First-principles data

Compound  System  Theory  Remark  Result
monoclinic polymorph of Hf0.5Zr0.5O2 (space group P21/c)  clamped to the polar phase's (001) plane at +3% biaxial strain, in its own lowest orientation, one quasi-random Hf16Zr16O64 cell  HSE06 on r2SCAN+rVV10 geometries  not checked against measurements  offset of the highest occupied level from that of the polar Pca2_1 film, aligned at the anions 0.04 eV; conduction band minimum relative to that of the polar Pca21 film (aligned at the anions) -0.29 eV
short-circuited Ru(0001)/Hf0.5Zr0.5O2(111)/Ru(0001) capacitor with a polar Pca2_1 film  6 cation planes thick, ordered alloy, at -2% biaxial strain, hcp Ru strained to fit the film, abrupt single-domain model, polarization counted from cubic fluorite  r2SCAN+rVV10  this method missed its lab check; includes any change in the interface's bonding  electron barrier change ΔΦ_n upon polarization switching (away from the electrode minus toward it) -0.23 eV; Δφ_Bn on switching P from pointing toward the electrode to pointing away from it, scaled to the thick-film limit -0.21 eV; effective electrode screening length (λ_eff) -0.026 angstrom
Ge(100)-(2×1), with one SH and one H on each dimer, and every SH on the same side of the row  recoil ejection of SH from the surface, kick along the outward normal to the group SH as a whole, which has 1 S-Ge bond to the surface and whose S lies 0.23 Å below the highest atom, 1.28 nm² cell at 0 K  RPBE on r2SCAN geometries  the same calculation in r2SCAN missed its lab check on differences between elements' cohesive energies  frozen-fragment dissociation energy for loss of neutral SH 2.68 eV
amorphous Si3N4 with 4.3 NH2 and 4.3 NH per nm²  reaction NH2* + BuNH2 → C4H10N* + NH3 (BuNH2 = butylamine), 1.16 nm² cell, gas at 10 Pa  transition-state theory on r2SCAN+rVV10  this method missed its lab check on sticking probabilities; a higher saddle may lie on the way; its edge-sharing tetrahedra may be unusually reactive; one patch of a glass that a learned potential made; the slab has a lower form; with estimated vibrations  log10(A / s⁻¹) for the reaction from the adsorbed state at 250 °C 13.2; log10 of the forward rate constant from the adsorbed state (s⁻¹) at 250 °C -3.7
rupture of the Si–O bond of the HSQ model compound SiH3–OSiH3 by the HF2⁻ anion in aqueous media  3 further explicit waters, etchant at 1 mol/L, associative path  r2SCAN-D4/SMD//B3LYP-D4  this method missed its lab check; the change with temperature is unreliable  log₁₀(k_TST/s⁻¹) per bond (80 °C, [etchant] = 1 M) 3.2
gas-phase dissociative electron attachment e⁻ + SiF3(dmae) → SiF2(dmae)⁻ (rearranged) + F  dmae: 2-dimethylaminoethoxo  r2SCAN-D4//ωB97X-D3(BJ)  not checked against measurements  minimum energy thermochemically required for the reaction at 0 K 5.24 eV
WOF4* → WOF3* + F* on W(110)  -  rev-vdW-DF2  -  breaking W-F bond distance at the TS 2.90 angstrom; magnitude of the imaginary frequency at the transition state in the rigid-slab approximation 78 cm^-1; net charge on the adsorbate at the saddle point (Bader partitioning) -1.66 e; ZPE(TS) − ZPE(reactant state) -0.01 eV
an isolated pair of neutral V and Co atoms  lowest electronic state found, spin-unrestricted  scalar-relativistic r2SCAN  -  expectation value of S² at a separation of 1.8 Å 3.10
aqueous oxidation of the Si-Si bond of SiH3-SiH3 (a cluster model of silicon) by HO2⁻  3 further explicit waters, etchant at 1 mol/L, multistep oxidation  DLPNO-CCSD(T)/CBS//B3LYP-D4 plus ωB97M-V/SMD solvation  this method missed its lab check  largest free energy barrier at 25 °C measured from the reactants or any preceding minimum 43.7 kJ mol⁻¹; log₁₀(k_TST/s⁻¹) per bond (25 °C, [etchant] = 1 M) 5.1
reaction Ni(EtCp)* → Ni* + (EtCp)* on Al/Ni-terminated NiAl(110)  -  optB88-vdW//rev-vdW-DF2  the same calculation in rev-vdW-DF2 missed its lab check  activation energy (E_a) relative to the adsorbed reactant state 1.79 eV
amorphous SiO2 with 4.1 OH per nm²  C atom (in C3H7Cl2Si; bonded to 3 H and C) of the adsorbed product of the step O-H* + Si(nPr)Cl3 → O-Si(nPr)Cl2* + HCl, coverage 0.69 per nm²  r2SCAN ΔSCF on r2SCAN+rVV10 geometries  not checked against measurements; one small patch, and a learned potential made the glass; the surface is metastable, as it has a lower form; the product may have lower forms  core-level C 1s binding-energy shift (relative to C bonded to 3 H and C in gaseous Si(nPr)Cl3) -0.70 eV; initial-state part of the C 1s shift (relative to C bonded to 3 H and C in gaseous Si(nPr)Cl3) -0.16 eV; final-state (screening) part of the C 1s shift (relative to C bonded to 3 H and C in gaseous Si(nPr)Cl3) -0.54 eV
tetragonal rutile SnO2  N(O)  hybrid DFT (HSE06)  not checked against measurements  300 K emission peak width (FWHM) for capture of a VBM hole by the -1 charge state 0.64 eV
the gas-phase dissociative electron attachment e⁻ + SnCl3(dmae) → SnCl2(dmae) + Cl⁻  dmae: 2-dimethylaminoethoxo  ωB97M-V//ωB97X-D3(BJ)  not checked against measurements  minimum energy thermochemically required for the reaction at 0 K 0.03 eV
amorphous In-Ga-Zn-O (In:Ga:Zn = 1:3:2)  O atom (bonded to 1 Ga and 2 Zn at 1.86 to 1.91 Å), defect-free, quenched sample 4  LAK on r2SCAN geometries  such values missed their lab check; a learned potential made the glass  ¹⁷O C_Q 4.01 MHz
amorphous InGaZnO4 (cooled at 270 K/ps)  O atom (bonded to 1 In and 3 Zn; 3.78 Å from the defect) at an O vacancy (charge 0; the missing O was bonded to 2 In and 2 Zn; nearest metals Zn at 1.5 Å, Zn at 1.9 Å, In at 1.9 Å, In at 2.4 Å and Ga at 3.5 Å)  DFT (r2SCAN)  such values missed their lab check; a learned potential made the glass  ¹⁷O C_Q 2.50 MHz; EFG tensor asymmetry 0.41
reaction N2* → 2 N* on Si-terminated NbSi2(10-12)  -  r2SCAN+rVV10//rev-vdW-DF2  the same calculation in rev-vdW-DF2 missed its lab check  activation energy (E_a) relative to the adsorbed reactant state 0.68 eV; TS energy vs. gas-phase reactant 0.23 eV